Relaxed structures from a DFT study of the reaction La-O + NH3 → La-NH2 + H-O of one molecule with one La-O bond in amorphous La2Si2O7

They can include metastable forms, forms that only their symmetry keeps from distorting, and reference structures, such as a clean host or a free molecule. Many lattices were held, and may come from another functional. Learned potentials proposed many of the starting structures, and made any amorphous part.

A cell of the film with the gas or its products, at a minimum along the reaction's path (3 H, 20 La, 1 N, 70 O and 20 Si atoms), relaxed in r2SCAN+rVV10:
114
Lattice="11.6534 -0.298 -0.0912 -0.302 11.5676 0.1782 -0.0929 0.1776 11.7196" pbc="T T T"
O 10.629 2.708 0.077
O 1.058 4.677 0.119
La 6.546 5.601 0.089
O 4.743 3.572 0.282
O 1.443 2.147 0.571
La 8.201 2.055 0.779
Si 0.408 3.341 0.854
La 9.379 8.848 0.929
O 9.981 -0.152 1
H 0.496 8.503 1.115
O 5.497 8.057 1.231
H 0.651 10.107 1.244
O 11.007 6.073 1.272
La 3.232 7.524 1.298
N 0.131 9.312 1.622
O 3.614 10.664 1.571
O 5.952 1.517 1.688
Si 5.309 2.989 1.669
O 6.585 3.974 1.984
O 7.452 6.608 2.109
O 0.302 3.718 2.446
Si 6.574 7.974 2.447
O 7.595 9.244 2.398
O 3.601 5.678 2.526
Si 9.841 0.134 2.607
O 8.313 0.595 2.833
O 9.141 3.222 2.796
O 4.245 3.099 2.924
Si 10.939 6.336 2.868
O 10.851 1.323 3.108
Si 3.107 10.459 3.11
O 10.023 7.61 3.178
Si 10.662 3.051 3.335
O 2.642 8.886 3.281
O 1.758 11.369 3.253
H 1.599 7.509 3.414
O 0.833 6.91 3.614
O 9.986 10.368 3.562
Si 3.941 4.591 3.65
O 10.515 5.054 3.748
La 7.735 4.896 3.757
O 6.128 7.909 4.015
La 6.315 0.824 4.053
La 0.338 9.577 4.085
O 4.193 10.919 4.19
La 1.821 1.761 4.285
O 2.655 4.15 4.588
O 5.2 4.988 4.598
La 8.431 8.994 4.693
O 11.233 2.925 4.885
O 7.107 2.668 5.398
La 0.818 5.201 5.557
O 3.597 1.676 5.673
O 8.081 6.781 5.657
O 8.02 11.208 5.651
O 0.928 11.159 5.818
O 10.517 8.694 5.868
O 8.744 4.411 6.134
La 5.606 7.044 6.194
O 3.243 6.167 6.443
La 9.655 1.521 6.462
O 10.605 6.189 6.524
O 1.161 7.746 6.504
O 5.672 11.397 6.471
Si 7.377 3.582 6.725
Si 8.973 5.93 6.706
O 3.655 8.73 6.663
La 3.45 11.117 6.848
O 0.835 1.637 6.928
La 4.037 3.677 6.854
Si 11.243 7.685 6.854
Si 7.075 10.794 6.93
O 6.232 4.65 7.07
Si 2.697 7.533 7.106
O 7.193 9.19 7.175
Si 0.326 11.547 7.292
O 1.679 4.001 7.427
O 10.421 11.173 7.572
O 10.813 3.081 7.846
O 8.05 2.762 7.915
O 8.026 0.079 7.996
Si 0.69 2.875 8.014
O 8.644 6.158 8.245
O 11.113 8.049 8.381
O 1.366 10.895 8.35
O 5.212 7.214 8.646
O 4.264 1.98 8.694
O 2.602 7.347 8.758
O 4.695 10.912 9.04
O 3.766 4.901 9.148
La 8.879 8.57 9.117
Si 3.946 6.477 9.377
Si 4.983 0.807 9.539
O 1.003 2.337 9.492
Si 7.882 0.355 9.614
La 9.426 4.077 9.602
O 6.508 1.167 10.025
La 0.966 9.233 10.051
O 9.077 1.28 10.168
O 10.704 5.897 10.398
La 5.559 9.001 10.387
O 7.505 10.423 10.412
La 2.955 3.168 10.596
O 10.408 9.649 10.579
La 11.319 0.553 10.878
O 4.082 0.731 10.939
O 7.654 7.74 10.896
O 4.214 6.815 10.95
O 3.317 9.563 11.114
O 7.816 4.118 11.169
O 1.411 11.219 11.486
O 1.22 7.412 11.579
Si 0.096 6.257 11.674
Si 2.978 11.021 11.775

A cell of the film after the reaction (3 H, 20 La, 1 N, 70 O and 20 Si atoms), relaxed in r2SCAN+rVV10:
114
Lattice="11.6534 -0.298 -0.0912 -0.302 11.5676 0.1782 -0.0929 0.1776 11.7196" pbc="T T T"
O 10.581 2.662 0.079
O 1.024 4.629 0.129
O 4.687 3.61 0.216
O 1.4 2.119 0.594
La 8.193 1.949 0.744
Si 0.355 3.301 0.87
La 9.443 8.69 0.952
H 0.573 8.439 1.121
O 9.659 11.289 1.143
O 5.564 7.926 1.222
O 10.993 6.047 1.289
La 3.254 7.586 1.342
H 0.673 10.057 1.252
N 0.183 9.239 1.621
O 3.663 11.011 1.576
Si 5.181 3.243 1.703
O 6.019 1.874 1.858
O 7.737 6.655 1.906
O 6.2 4.469 2.058
O 0.174 3.73 2.443
Si 6.714 7.881 2.366
O 7.634 9.219 2.397
Si 9.839 0.034 2.569
O 8.285 0.439 2.774
O 8.941 3.17 2.782
O 3.957 3.276 2.811
O 3.043 5.824 2.829
Si 10.938 6.205 2.906
O 10.748 1.33 2.979
Si 3.145 10.62 3.073
O 2.813 9.03 3.155
Si 10.494 3.045 3.297
H 1.714 6.284 3.279
O 10.119 7.535 3.279
O 1.708 11.37 3.268
O 0.819 6.704 3.64
O 10.089 10.327 3.559
Si 3.649 4.63 3.738
O 10.336 4.939 3.721
La 7.657 5.02 3.724
O 6.292 7.599 3.913
La 6.379 0.86 4.055
La 0.487 9.395 4.062
O 4.194 11.073 4.19
La 1.658 1.717 4.298
O 4.95 4.981 4.64
O 2.43 4.081 4.704
La 8.493 9.002 4.698
O 11.05 2.832 4.857
O 7.069 2.671 5.447
O 8.01 11.225 5.641
O 3.458 1.672 5.685
La 0.589 5.052 5.741
O 8.041 6.845 5.754
O 0.86 11.121 5.835
O 10.537 8.73 5.877
O 8.705 4.457 6.117
La 5.545 7.02 6.171
O 5.636 11.389 6.44
La 9.613 1.515 6.514
O 3.208 6.138 6.492
O 1.122 7.704 6.483
O 10.538 6.232 6.554
O 3.596 8.721 6.596
Si 7.36 3.626 6.734
La 4.001 3.676 6.821
Si 8.914 5.948 6.768
La 3.405 11.142 6.813
Si 11.231 7.706 6.863
Si 7.041 10.808 6.906
O 0.691 1.609 6.952
O 6.211 4.706 7.03
Si 2.656 7.524 7.088
O 7.178 9.219 7.182
Si 0.255 11.495 7.309
O 1.717 3.923 7.528
O 10.353 11.109 7.627
O 10.838 3.231 7.743
O 7.96 0.151 7.949
O 8.041 2.837 7.946
Si 0.641 2.851 8.042
O 8.628 6.113 8.321
O 11.141 8.06 8.395
O 1.323 10.895 8.371
O 4.269 2.015 8.637
O 5.182 7.235 8.618
O 2.575 7.392 8.751
O 4.656 10.938 9.024
La 8.899 8.624 9.092
O 3.747 4.933 9.166
Si 3.917 6.511 9.368
Si 4.961 0.845 9.498
O 0.86 2.32 9.53
Si 7.856 0.379 9.572
La 9.444 4.056 9.65
O 6.485 1.176 10.026
O 9.072 1.284 10.114
La 0.992 9.216 10.083
La 5.549 9.026 10.335
O 7.493 10.442 10.339
O 10.706 5.896 10.423
La 2.891 3.195 10.562
O 10.428 9.596 10.606
O 7.64 7.781 10.816
La 11.293 0.484 10.905
O 4.028 0.818 10.869
O 4.192 6.884 10.931
O 7.815 4.059 11.232
O 3.373 9.631 11.243
O 1.409 11.219 11.494
O 1.249 7.368 11.607
La 6.487 5.822 11.675
Si 0.102 6.233 11.7
Si 2.983 11.123 11.793

A cell of the film with the gas or its products, at a minimum along the reaction's path (3 H, 20 La, 1 N, 70 O and 20 Si atoms), relaxed in r2SCAN+rVV10:
114
Lattice="11.6534 -0.298 -0.0912 -0.302 11.5676 0.1782 -0.0929 0.1776 11.7196" pbc="T T T"
O 10.815 2.824 0.149
La 6.556 5.595 0.062
O 4.921 3.539 0.233
O 1.148 4.955 0.286
Si 2.908 11.019 0.345
La 8.318 2.12 0.803
La 9.022 8.774 0.786
O 1.678 2.442 0.873
Si 0.538 3.594 0.964
O 10.725 6.058 1.117
O 9.704 11.205 1.232
La 3.041 7.337 1.331
O 5.426 8.084 1.33
Si 5.528 3.002 1.613
O 6.143 1.522 1.675
O 6.741 4.03 1.942
O 3.22 11.41 1.929
O 7.56 6.767 2.028
O 4.031 5.616 2.373
Si 6.53 8.005 2.517
Si 9.995 0.083 2.625
O 9.191 3.375 2.619
O 0.289 3.972 2.575
O 7.5 9.334 2.559
O 11.005 1.401 2.695
Si 10.923 6.546 2.668
O 10.352 8.08 2.727
O 4.499 3.113 2.885
O 2.724 8.981 2.93
O 8.551 0.663 3.038
Si 10.615 2.939 3.17
La 2.507 1.81 3.293
O 0.837 6.948 3.253
Si 3.353 10.41 3.275
Si 4.163 4.625 3.6
La 7.838 5.074 3.726
O 10.198 5.622 3.761
O 10.335 10.544 3.782
O 4.757 10.559 3.98
La 6.369 0.836 4.138
O 6.223 7.711 4.081
La 0.555 9.304 4.1
O 2.761 4.183 4.345
O 2.191 11.058 4.265
O 5.323 4.945 4.66
La 8.545 9.088 4.711
H 0.254 0.597 4.845
O 10.773 3.108 4.767
N 0.852 1.409 5.007
H 0.217 2.212 5.104
La 0.76 5.212 5.121
O 3.915 1.661 5.273
O 7.059 2.597 5.554
O 8.201 6.882 5.75
O 10.644 8.479 5.679
O 7.829 11.149 5.676
H 1.296 1.313 5.92
O 8.617 4.424 6.136
La 9.43 1.557 6.323
La 5.675 7.054 6.283
O 3.345 6.148 6.417
O 1.18 7.579 6.361
O 3.611 8.743 6.498
O 10.664 6.026 6.59
La 3.968 3.634 6.689
Si 9.016 5.891 6.727
La 3.327 11.183 6.711
O 5.576 11.377 6.713
Si 7.289 3.605 6.822
Si 11.295 7.555 6.806
O 10.463 11.296 6.832
Si 2.716 7.518 7.003
Si 6.994 10.732 7.03
O 1.54 3.845 7.102
O 6.113 4.63 7.169
O 7.168 9.132 7.223
O 1.188 10.329 7.544
O 1.31 1.308 7.637
O 10.806 2.666 7.798
Si 0.082 11.474 7.874
O 8.012 2.811 8.006
O 8.063 -0.015 8.075
Si 0.751 2.817 8.077
O 8.644 6.039 8.273
O 11.065 8.025 8.288
O 4.174 1.964 8.691
O 5.188 7.31 8.694
O 2.576 7.411 8.665
O 3.719 4.973 9.068
La 8.818 8.339 9.118
O 4.23 10.814 9.132
Si 3.892 6.55 9.329
O 11.286 11.032 9.329
Si 4.76 0.725 9.556
La 9.531 3.976 9.561
Si 7.828 0.264 9.693
O 0.964 2.862 9.689
O 6.338 0.913 9.982
La 0.861 9.312 10.021
O 10.826 5.788 10.23
O 8.958 1.241 10.324
La 5.388 9.058 10.544
O 7.509 10.331 10.516
La 3.071 3.32 10.556
O 10.313 8.936 10.768
O 4.069 6.866 10.925
O 7.469 7.692 10.888
La 11.363 0.736 11.044
O 3.873 0.813 10.994
O 7.921 4.135 11.144
Si -0.006 6.392 11.631
O 1.011 7.647 11.64
O 3.336 9.722 11.66
O 1.228 11.202 11.79

A cell of the film with the gas or its products, at a minimum along the reaction's path (3 H, 20 La, 1 N, 70 O and 20 Si atoms), relaxed in r2SCAN+rVV10:
114
Lattice="11.6534 -0.298 -0.0912 -0.302 11.5676 0.1782 -0.0929 0.1776 11.7196" pbc="T T T"
O 10.781 2.678 0.124
O 4.877 3.486 0.239
La 6.495 5.58 0.154
O 1.046 4.892 0.284
Si 2.863 11.057 0.25
La 8.23 2.033 0.725
O 1.703 2.428 0.871
Si 0.487 3.492 0.936
La 9.131 8.657 0.866
O 10.727 6.109 1.157
O 9.666 11.158 1.168
La 3.025 7.364 1.383
O 5.396 8.113 1.361
Si 5.479 2.933 1.617
O 6.055 1.437 1.676
O 2.99 11.47 1.846
O 6.743 3.911 1.923
O 7.452 6.69 2.188
O 4.194 5.633 2.268
O 9.225 3.286 2.403
O 7.535 9.291 2.486
Si 9.967 -0.008 2.575
O 0.258 3.827 2.579
Si 6.489 8.016 2.557
O 11.043 1.246 2.73
Si 10.974 6.459 2.742
O 4.486 3.117 2.907
O 10.326 7.953 2.89
O 2.58 9.069 2.911
O 8.533 0.628 2.969
Si 10.553 2.772 3.121
Si 3.146 10.535 3.22
La 2.369 1.954 3.289
O 0.882 6.88 3.29
Si 4.263 4.691 3.554
La 7.928 4.865 3.727
O 10.252 10.387 3.678
O 10.268 5.463 3.778
O 4.546 10.715 3.928
La 6.372 0.783 4.1
O 6.134 7.95 4.141
La 0.515 9.271 4.221
O 1.991 11.172 4.236
O 2.853 4.379 4.315
O 5.459 5.012 4.579
O 10.396 2.973 4.703
La 8.545 8.968 4.669
N 1.086 2.337 5.146
La 0.714 4.96 5.136
O 3.955 1.684 5.356
H 0.192 0.667 5.484
H 0.217 2.439 5.646
O 7.082 2.56 5.557
O 8.182 6.764 5.639
O 7.996 11.097 5.677
H 1.802 2.077 5.822
O 10.609 8.464 5.833
O 11.315 -0.118 6.08
O 8.604 4.367 6.213
La 9.346 1.587 6.343
La 5.695 7.056 6.277
O 1.179 7.502 6.399
O 3.439 6.141 6.492
O 3.574 8.733 6.46
O 10.64 5.954 6.597
O 5.661 11.203 6.559
La 3.942 3.657 6.721
Si 8.987 5.866 6.711
La 3.408 11.186 6.651
Si 7.247 3.574 6.843
Si 11.301 7.452 6.866
Si 2.729 7.493 7.016
Si 7.09 10.644 6.97
O 6.079 4.603 7.165
O 7.307 9.06 7.201
O 1.597 3.996 7.397
O 1.308 10.345 7.625
O 1.412 1.374 7.699
O 10.832 2.656 7.729
Si 0.244 11.544 7.751
O 8.058 -0.024 8.015
O 7.948 2.77 8.037
Si 0.758 2.851 8.163
O 8.595 6.094 8.241
O 11.114 7.904 8.363
O 4.211 1.992 8.682
O 2.608 7.422 8.685
O 5.227 7.368 8.74
O 10.925 11.06 8.911
O 4.303 10.838 9.094
O 3.802 5.004 9.164
La 8.85 8.329 9.184
Si 3.936 6.589 9.369
Si 4.79 0.745 9.534
Si 7.814 0.243 9.631
La 9.477 3.983 9.576
O 0.852 2.806 9.782
O 6.364 0.933 9.978
La 0.894 9.28 9.978
O 8.94 1.231 10.242
O 10.701 5.817 10.298
O 7.508 10.31 10.435
La 3.037 3.309 10.541
La 5.404 9.073 10.615
O 10.383 9.115 10.792
La 11.22 0.6 10.869
O 3.923 0.827 10.974
O 4.082 6.931 10.967
O 7.539 7.672 11.002
O 7.873 4.128 11.12
O 1.238 11.266 11.457
O 1.023 7.591 11.603
Si -0.038 6.372 11.652
O 3.299 9.738 11.663

A cell of the film after the reaction (3 H, 20 La, 1 N, 70 O and 20 Si atoms), relaxed in r2SCAN+rVV10:
114
Lattice="11.6534 -0.298 -0.0912 -0.302 11.5676 0.1782 -0.0929 0.1776 11.7196" pbc="T T T"
O 10.799 2.635 0.071
La 6.513 5.595 0.139
O 4.875 3.506 0.234
O 0.968 4.92 0.198
Si 2.884 11.087 0.268
La 8.222 2.039 0.739
O 1.743 2.51 0.86
Si 0.477 3.512 0.892
La 9.233 8.582 0.906
O 10.787 6.259 1.232
O 9.866 10.992 1.325
La 3.046 7.421 1.389
O 5.439 8.129 1.371
Si 5.475 2.972 1.619
O 3.331 -0.05 1.675
O 6.057 1.475 1.7
O 6.739 3.95 1.925
O 7.498 6.698 2.187
O 9.234 3.343 2.342
O 4.141 5.681 2.311
O 0.238 3.897 2.519
O 7.617 9.285 2.482
Si 6.544 8.033 2.553
Si 10.05 0.009 2.662
O 11.082 1.306 2.729
Si 11.032 6.559 2.833
O 8.587 0.648 2.932
O 4.484 3.169 2.906
O 2.605 9.11 2.93
O 10.429 8.08 3.002
Si 10.556 2.833 3.075
Si 3.172 10.581 3.221
La 2.386 1.998 3.251
O 0.935 6.918 3.388
Si 4.245 4.725 3.583
La 7.944 4.887 3.731
O 10.263 5.55 3.807
O 4.576 10.733 3.934
O 10.332 10.558 3.981
La 6.363 0.82 4.135
O 6.185 7.973 4.136
O 2.021 11.225 4.23
O 2.856 4.371 4.368
La 0.677 9.248 4.426
O 10.348 3.045 4.648
O 5.46 5.049 4.588
La 8.563 8.961 4.703
N 1.064 2.483 5.11
H 0.309 1.814 5.211
La 0.665 4.902 5.21
O 4.008 1.696 5.325
H 10.581 11.06 5.361
O 7.03 2.587 5.628
O 7.941 11.162 5.618
H 1.786 2.132 5.739
O 8.173 6.76 5.656
O 10.582 8.427 5.907
O 10.989 -0.115 6.132
O 8.597 4.368 6.239
La 9.348 1.704 6.33
La 5.697 7.087 6.272
O 1.165 7.431 6.431
O 3.513 8.739 6.392
O 3.465 6.144 6.525
La 3.375 11.231 6.629
O 5.644 11.194 6.639
La 3.97 3.668 6.713
Si 8.97 5.871 6.74
O 10.625 5.924 6.661
Si 7.227 3.613 6.898
Si 11.302 7.417 6.923
Si 2.728 7.49 7.013
Si 7.114 10.682 6.95
O 1.152 10.247 7.139
O 6.079 4.668 7.196
O 7.384 9.1 7.165
O 1.37 1.241 7.505
O 1.68 3.886 7.507
Si 0.157 11.436 7.564
O 10.863 2.617 7.802
O 8.116 0.022 7.978
Si 0.802 2.69 8.141
O 7.938 2.829 8.1
O 8.573 6.107 8.265
O 11.175 7.858 8.428
O 4.181 1.995 8.651
O 5.245 7.442 8.734
O 2.629 7.462 8.685
O 11.106 10.91 8.894
O 4.071 10.829 9.084
O 3.854 5.059 9.186
La 8.89 8.333 9.214
Si 3.969 6.645 9.371
Si 4.705 0.723 9.499
Si 7.805 0.227 9.589
La 9.49 4.008 9.604
O 0.96 2.506 9.75
O 6.303 0.811 9.891
La 0.963 9.315 9.956
O 8.898 1.193 10.286
O 10.551 5.941 10.397
O 7.537 10.281 10.355
La 3.028 3.348 10.506
La 5.438 9.108 10.638
O 10.428 9.189 10.816
La 11.202 0.481 10.855
O 3.911 0.866 10.971
O 4.112 6.995 10.968
O 7.555 7.679 11.014
O 7.873 4.123 11.121
O 1.255 11.244 11.498
O 1.04 7.624 11.566
Si -0.07 6.451 11.67
O 3.354 9.776 11.704

A cell of the film after the gas was taken out (20 La, 70 O and 20 Si atoms), relaxed in r2SCAN+rVV10:
110
Lattice="11.6534 -0.298 -0.0912 -0.302 11.5676 0.1782 -0.0929 0.1776 11.7196" pbc="T T T"
O 10.822 2.661 0.079
O 1.02 4.898 0.147
O 4.979 3.499 0.203
La 6.532 5.607 0.171
Si 2.852 11.133 0.348
La 8.382 2.109 0.86
O 1.768 2.482 0.858
Si 0.527 3.508 0.88
La 9.227 8.705 0.924
O 10.793 6.117 1.238
O 9.78 11.209 1.197
La 3.013 7.457 1.439
O 5.414 8.131 1.396
Si 5.515 2.938 1.603
O 3.392 0.032 1.74
O 6.155 1.464 1.676
O 6.766 3.927 1.989
O 7.479 6.714 2.179
O 4.07 5.637 2.282
O 0.313 3.909 2.488
O 7.57 9.321 2.5
Si 10.08 0.028 2.604
Si 6.535 8.045 2.57
O 11.164 1.282 2.794
O 4.427 3.101 2.833
O 9.292 3.22 2.837
Si 11.018 6.494 2.826
O 8.627 0.621 2.992
O 10.333 7.964 2.969
O 2.589 9.173 2.965
Si 10.782 2.835 3.253
Si 3.153 10.638 3.268
O 0.93 6.954 3.372
La 2.285 2.025 3.492
Si 4.2 4.657 3.531
O 10.318 10.411 3.714
La 7.889 4.971 3.772
O 10.352 5.455 3.863
La 6.426 0.82 4.076
O 4.508 10.792 4.08
O 6.18 7.944 4.152
O 1.964 11.296 4.229
O 2.795 4.309 4.327
La 0.546 9.371 4.397
O 5.384 4.991 4.561
O 11.223 2.885 4.807
La 8.563 9.075 4.752
O 3.756 1.807 5.297
La 0.814 5.226 5.261
O 7.095 2.607 5.501
O 7.767 11.185 5.617
O 8.191 6.774 5.662
O 10.54 8.392 5.863
La 9.504 1.583 6.244
O 8.706 4.358 6.182
La 5.713 7.108 6.307
O 3.381 6.16 6.475
O 1.172 7.526 6.458
O 3.597 8.754 6.469
O 10.365 11.245 6.554
La 3.297 11.253 6.606
La 3.975 3.696 6.738
Si 9.008 5.875 6.728
O 10.665 5.977 6.722
Si 7.308 3.58 6.802
O 5.558 11.326 6.821
Si 11.299 7.501 6.945
O 1.081 10.268 6.89
Si 2.74 7.536 7.035
Si 7.021 10.733 7.008
O 1.221 1.292 7.126
O 6.159 4.651 7.099
O 1.565 3.867 7.212
O 7.273 9.133 7.174
Si 0.081 11.416 7.455
O 10.822 2.561 7.894
O 8.133 0 8.017
Si 0.789 2.662 7.979
O 7.966 2.789 8.019
O 8.566 6.089 8.249
O 11.17 7.986 8.434
O 4.125 1.994 8.63
O 2.628 7.471 8.702
O 5.247 7.412 8.764
O 3.747 10.823 9.087
O -0.155 11.24 9.051
O 3.801 5.06 9.151
La 8.865 8.346 9.233
Si 3.953 6.641 9.395
Si 4.559 0.68 9.47
Si 7.748 0.215 9.615
O 1.137 2.461 9.559
La 9.438 4.008 9.557
O 6.169 0.622 9.811
La 1.02 9.363 10.008
O 8.782 1.23 10.333
O 10.591 5.919 10.359
O 7.526 10.271 10.403
La 3.039 3.356 10.568
La 5.422 9.127 10.691
La 11.229 0.537 10.752
O 10.38 9.262 10.798
O 3.836 0.892 10.978
O 4.085 6.99 10.991
O 7.55 7.7 11.046
O 7.95 4.16 11.217
O 1.005 7.64 11.621
Si -0.061 6.418 11.661
O 1.197 11.24 11.673
O 3.347 9.826 11.771

A cell of the film with the gas or its products, at a minimum along the reaction's path (3 H, 20 La, 1 N, 70 O and 20 Si atoms), relaxed in r2SCAN+rVV10:
114
Lattice="11.8269 -0.1896 -0.4347 -0.1991 11.0832 0.3887 -0.4164 0.3654 11.9932" pbc="T T T"
La 11.069 8.582 -0.065
Si 0.152 5.009 0.324
O 11.253 3.704 0.753
O 0.107 6.54 0.826
O 4.107 3.676 0.853
O 4.818 6.476 1.017
La 11.355 1.334 1.242
Si 2.594 3.965 1.342
La 7.666 10.204 1.344
O 6.949 3.609 1.564
O 8.625 1.35 1.697
O 1.998 2.515 1.816
O 10.189 10.034 1.792
O 9.634 7.61 1.908
La 4.519 1.598 1.976
O 6.768 7.893 2.102
O 1.004 9.104 2.051
H 11.139 4.739 2.189
Si 7.792 2.514 2.434
La 8.133 5.89 2.362
Si 5.406 7.101 2.429
O 2.436 4.962 2.635
H 10.628 6.314 2.588
O 5.659 10.488 2.603
N 11.14 5.48 2.922
Si 9.861 8.864 2.938
O 3.092 10.554 2.872
O 4.231 8.123 2.972
O 8.878 3.562 3.172
La 1.493 7.019 3.228
O 0.84 0.254 3.307
O 11.391 2.507 3.306
O 5.81 5.811 3.3
Si 1.522 10.07 3.259
Si 4.447 9.715 3.359
O 6.706 1.933 3.509
O 8.555 9.586 3.624
H 10.728 5.058 3.751
O 4.027 2.541 3.919
Si 10.051 2.841 4.127
O 10.908 8.412 4.081
La 1.897 3.149 4.371
O 1.817 9.033 4.481
O 9.366 1.489 4.649
O 8.477 6.498 4.726
La 5.652 3.984 4.83
O 4.719 9.959 4.922
La 7.065 10.775 5.079
O 10.35 3.872 5.328
La 10.823 10.431 5.469
O 1.292 5.862 5.605
O 3.516 4.446 5.85
Si 7.556 6.891 6.024
O 3.613 7.168 5.991
La 10.641 6.05 6.072
O 6.249 5.937 6.197
Si 2.769 5.834 6.299
O 7.03 8.418 6.317
O 2.033 2.169 6.517
La 3.002 9.429 6.478
O 8.823 10.72 6.532
O 11.459 1.236 6.629
O 7.373 3.394 6.633
La 9.361 1.987 7.04
O 1.103 10.626 7.154
O 8.609 6.627 7.3
O 10.565 8.914 7.344
Si 1.173 1.055 7.352
O 6.434 11.189 7.492
O 5.286 2.381 7.664
Si 5.349 0.699 7.824
O 3.714 11.227 7.836
Si 6.603 3.341 8.036
O 2.917 5.688 7.955
La 5.112 6.947 8.034
O 10.15 4.328 8.057
La 2.969 3.271 8.342
La 8.315 9.434 8.264
O -0.057 6.956 8.478
Si 11.169 8.172 8.636
O 3.243 8.462 8.689
O 9.711 0.233 8.841
O 6.228 4.716 8.803
O 1.7 1.204 8.886
O 7.557 2.391 9.043
Si 11.305 3.954 9.13
O 1.016 4.306 9.195
O 5.379 0.431 9.459
La 8.642 5.784 9.495
O 6.943 7.731 9.471
O 10.944 2.447 9.624
O 9.905 7.908 9.674
La 1.823 6.703 9.853
O 0.511 8.978 10.024
Si 10.349 0.996 10.081
La 2.597 10.301 10.075
O 4.482 2.878 10.229
O 10.981 5.086 10.326
O 4.285 6.457 10.483
Si 5.001 1.426 10.705
Si 7.812 2.426 10.692
O 7.936 3.969 11.034
O 11.323 0.231 11.087
O 9.057 1.455 11.071
Si 6.963 8.079 11.081
O 6.487 1.719 11.431
O 5.451 8.681 11.418
O 8.013 9.261 11.426
La 5.561 4.683 11.541
O 2.766 8.356 11.528
O 3.991 0.652 11.65
Si 4.188 7.653 11.61
O 7.268 6.623 11.759
O 1.355 5.025 12.073

A cell of the film with the gas or its products, at a minimum along the reaction's path (3 H, 20 La, 1 N, 70 O and 20 Si atoms), relaxed in r2SCAN+rVV10:
114
Lattice="11.8269 -0.1896 -0.4347 -0.1991 11.0832 0.3887 -0.4164 0.3654 11.9932" pbc="T T T"
Si 0.131 5.148 0.294
O 0.186 6.68 0.718
O 4.018 3.677 0.833
O 11.088 4.025 0.88
O 4.863 6.47 1.008
La 11.343 1.272 1.288
La 7.649 10.164 1.332
Si 2.516 3.95 1.352
O 6.786 3.407 1.586
O 8.605 1.307 1.713
O 1.89 2.512 1.809
H 10.982 4.532 1.759
O 9.633 7.744 1.799
O 10.223 10.138 1.779
La 4.544 1.608 1.956
O 0.987 9.166 2.016
O 6.838 7.891 2.084
La 8.331 5.923 2.38
Si 5.485 7.086 2.416
Si 7.739 2.43 2.474
O 2.331 4.966 2.621
O 5.675 10.487 2.594
Si 9.9 8.931 2.882
O 3.114 10.548 2.863
N 10.962 5.591 3.027
O 4.309 8.109 2.959
O 11.372 2.627 3.237
O 8.797 3.524 3.186
La 1.314 7.028 3.174
Si 1.541 10.076 3.247
O 0.866 0.263 3.332
O 5.909 5.788 3.264
Si 4.467 9.7 3.346
H 10.674 6.491 3.433
O 6.707 1.848 3.601
O 8.605 9.604 3.623
H 11.169 4.93 3.774
O 4.017 2.595 3.853
O 10.966 8.443 3.987
Si 10.025 2.827 4.098
La 1.9 3.152 4.383
O 1.832 9.009 4.441
O 9.44 1.409 4.569
O 8.509 6.533 4.748
La 5.678 3.999 4.797
O 4.729 9.946 4.912
La 7.075 10.737 5.084
O 10.287 3.753 5.39
La 10.819 10.397 5.49
O 1.281 5.786 5.612
O 3.542 4.434 5.84
Si 7.562 6.901 6.03
O 3.595 7.152 5.996
La 10.601 5.927 6.097
O 6.249 5.951 6.165
Si 2.767 5.806 6.286
O 7.043 8.427 6.333
La 2.997 9.412 6.447
O 2.033 2.183 6.535
O 11.464 1.214 6.637
O 7.369 3.384 6.628
O 8.828 10.74 6.567
La 9.357 1.958 7.014
O 1.114 10.622 7.154
O 8.587 6.599 7.316
O 10.543 8.894 7.341
Si 1.181 1.05 7.353
O 6.446 11.188 7.509
O 5.284 2.373 7.678
Si 5.342 0.69 7.81
O 3.718 11.216 7.787
O 2.925 5.665 7.947
Si 6.604 3.334 8.033
La 5.11 6.931 8.014
O 10.152 4.344 8.058
La 8.309 9.441 8.296
La 2.977 3.27 8.369
O -0.062 6.937 8.481
Si 11.156 8.15 8.626
O 3.232 8.453 8.676
O 6.228 4.718 8.784
O 9.731 0.212 8.886
O 1.715 1.203 8.888
O 7.576 2.407 9.048
Si 11.305 3.971 9.128
O 1.019 4.35 9.231
O 5.327 0.409 9.443
La 8.588 5.771 9.503
O 6.925 7.724 9.458
O 10.975 2.45 9.574
O 9.898 7.886 9.67
La 1.849 6.74 9.82
O 0.499 8.987 10
Si 10.377 1.029 10.085
La 2.605 10.3 10.062
O 4.537 2.879 10.257
O 10.895 5.034 10.371
O 4.29 6.465 10.48
Si 5.016 1.404 10.706
Si 7.807 2.418 10.701
O 11.369 0.299 11.103
O 9.111 1.525 11.083
O 7.872 3.957 11.083
Si 6.971 8.082 11.066
O 6.526 1.614 11.403
O 5.464 8.687 11.423
O 8.01 9.289 11.358
O 2.781 8.365 11.527
La 5.536 4.7 11.605
Si 4.201 7.658 11.613
O 3.99 0.65 11.65
O 7.305 6.631 11.74
La 10.645 9.031 11.864
O 1.255 4.98 12.079
